Calculated properties

At the r²SCAN level, MgScInSiO₆ in R3 shows a formation energy of -2.88 eV per atom.

According to MACE-MPA-0 (machine-learned potential), Al₅Te₆ in C2/m has a formation energy of -0.33 eV per atom.

According to TASK, TaF₃Br in C2/m (remark: doubtful) has an electron effective mass of 8.12 electron masses.

At the HSE06 level, BaNaSeF in P4/nmm shows a calculated band gap of 3.88 eV.

According to HSE06, fluorite-type neptunium dihydride ((001) in-plane biaxial strain of +1.6%) (remark: not the ground state; doubtful: the cells may be in different spin or electronic states, so their differences needn't come from the stated change) has an energy relative to the unstrained cell of -5.131 meV/atom and a mean in-plane stress, positive in tension of 0.156 GPa.

According to HSE06@PBE, ZnAl₂GeN₄ in Pm (with the lattice vectors of ZnAl₂SnN₄) has a calculated band gap of 2.47 eV.

At the HSE06 level, Nb₅Pt in C2/m shows a formation energy of -0.31 eV per atom.

According to r²SCAN, SrMn₂Al₉ in P6/mmm has a density of states within about 0.4 eV of the Fermi level of 0.324 states/eV per atom, a spin polarisation near the Fermi level of -42.85 % and a largest spin moment on one atom of 1.988 μB.